First-principles data

Formula  Symmetry  Case  Functional  Remark  Result
Al3Ti4  No. 139  -  r2SCAN  -  phonon-limited in-plane resistivity ρab at 300 K 70.48 uOhm cm; ρph(300 K) along c 90.39 uOhm cm; EPC constant λ 0.939; conduction-electron mean free path at 300 K 1.959 nm
NbTaHfC3  No. 44  -1.5% uniaxial strain along [100], other dimensions held  LDA  -  mean density of states in a window of roughly ±0.2 eV centred on EF 0.301 states/eV per atom
CdMgTe2  No. 115  +1.5% biaxial strain in the (001) plane  PBEsol  without LO-TO splitting  top zone-centre optical mode 248 cm-1
ZrSn3S3Se5  P3m1  -  HSE06  -  calculated direct gap Eg,dir 1.621 eV
CaAuGe  P63/mmc  on the lattice of CaPtGe  HISS+SOC  -  mean density of states in a window of roughly ±0.2 eV centred on EF 0.574 states/eV per atom
Li2CaCd2Te4  C2/m  -  GW (G0W0 from r²SCAN)  -  calculated direct gap Eg,dir 2.642 eV
RbZnAlBr6  P312  -  HSE06  -  calculated direct gap Eg,dir 4.686 eV; modulus of rigidity (Hill average) 7.20 GPa; modulus of elasticity (Hill average) 18.86 GPa; elastic stiffness c11 38.10 GPa; elastic stiffness c12 16.82 GPa; elastic stiffness c13 8.97 GPa
AlGa2P2As  No. 119  -  PET-OMAD-S (machine-learned potential)  without LO-TO splitting  top zone-centre optical mode 427 cm-1